Calculated properties

1. SrPuO4 (R-3m), P_O (4-fold site), sublattice concentration 1/16: HSE06 net spin moment of the cell 7 μB
2. InAl7P6As2 (Cm), S_As (site 1 of 2), sublattice concentration 1/4: r2SCAN+D3(BJ) (remark: doubtful) net spin moment of the cell 0.332 μB, largest spin moment on one atom 0.013 μB
3. CdI2-type silicon disulfide, Ru_Si, sublattice concentration 1/9: r2SCAN+D3(BJ)+SOC net spin moment of the cell 1.98 μB, largest spin moment on one atom 1.222 μB, largest orbital moment on one atom, in size 0.145 μB
4. FrICl2 (R-3m), Se substituting for I, 1 in 8: PBEsol+SOC net spin moment of the cell 1 μB, largest spin moment on one atom 0.435 μB, largest orbital moment on one atom, in size 0.379 μB
5. KNaRu2O6 (C2/c), Ba_K, sublattice concentration 1/4: PBEsol (remark: not the ground state; doubtful: two programs disagree under PBEsol) net spin moment of the cell 5 μB
6. PbZnSeTe, In substituting for Pb in a sheet, 1 in 9: PBEsol (remark: doubtful) net spin moment of the cell 0.500 μB, largest spin moment on one atom 0.056 μB
7. Cr3Si (Pm-3n), Na substituting for Cr, 1 in 24: PBEsol (remark: doubtful) net spin moment of the cell 0.331 μB
8. HgZn3S4 (R3m), neutral Zn vacancy (site 6 of 6), 48-atom cell: LDA (remark: doubtful) net spin moment of the cell 0.090 μB
9. Cu2CdSnSe3Te (Cm), Ni_Cu, 25% Ni doping: TASK net spin moment of the cell 1.042 μB, largest spin moment on one atom 0.970 μB
10. macedonite (PTO), As_Ti, sublattice concentration 1/8: r2SCAN net spin moment of the cell 1 μB, largest spin moment on one atom 0.162 μB
11. InAl2P2As (Cm), neutral V_Al (next to 2 As and 2 P), 36-atom supercell: PBEsol (remark: doubtful: the moment doesn't fit the electron count, so bands are partly filled on this k-mesh) net spin moment of the cell 0.675 μB, largest spin moment on one atom 0.097 μB
12. Hf4FeIr3 (I4/mmm), neutral V_Ir (8-fold site), 32-atom supercell: r2SCAN (remark: doubtful) net spin moment of the cell 5.02 μB
13. chalcopyrite copper indium diselenide (I-42d), Ni_Cu, 25% Ni doping: MS1 net spin moment of the cell 1.042 μB, largest spin moment on one atom 0.919 μB
14. Ir4Cu3O12 (Im-3), Mn_Cu, sublattice concentration 1/6: r2SCAN net spin moment of the cell 3.534 μB, largest spin moment on one atom 3.412 μB
15. Ba2ZnSi2O7 (C2/c), Rb_Ba, 12.5% Rb doping: r2SCAN net spin moment of the cell 1 μB, largest spin moment on one atom 0.110 μB
16. Ga4Al4Se7S (P3m1), neutral V_Al (site 2 of 4), 48-atom supercell: rVV10 (remark: doubtful: the moment doesn't fit the electron count, so bands are partly filled on this k-mesh) net spin moment of the cell 0.625 μB, largest spin moment on one atom 0.038 μB
17. Y2CN2O2 (P-3m1), Se_N, sublattice concentration 1/18: LDA net spin moment of the cell 1 μB, largest spin moment on one atom 0.229 μB
18. BaZrGeO5 (C2/c), Sb_Ge, sublattice concentration 1/4: PBEsol net spin moment of the cell 1 μB, largest spin moment on one atom 0.181 μB
19. CrSbSe3 (Pnma), Ti substituting for Cr, 1 in 8: PBEsol (remark: doubtful: the moment doesn't fit the electron count, so bands are partly filled on this k-mesh) net spin moment of the cell 21.56 μB, largest spin moment on one atom 2.886 μB
20. MnGa2O4 (manganese gallate) (I-4), neutral V_Mn, 35-atom supercell: r2SCAN+rVV10 net spin moment of the cell 18 μB, largest spin moment on one atom 4.177 μB
21. AgBGeO4 (I-4), neutral V_B, 28-atom supercell: r2SCAN (remark: doubtful: the moment doesn't fit the electron count, so bands are partly filled on this k-mesh) net spin moment of the cell 1.222 μB, largest spin moment on one atom 0.155 μB
22. Rb2SiS3 (C2/m), B_Si, sublattice concentration 1/6: r2SCAN+D3(BJ)-ATM net spin moment of the cell 1 μB, largest spin moment on one atom 0.254 μB
23. K2LaO6I (Fm-3m), N_O, 4.17% N doping: r2SCAN+D3(BJ) net spin moment of the cell 1 μB, largest spin moment on one atom 0.540 μB
24. MgZn6O7 (Imm2), neutral Zn vacancy (site 2 of 3), 28-atom cell: r2SCAN+rVV10 net spin moment of the cell 2 μB, largest spin moment on one atom 0.374 μB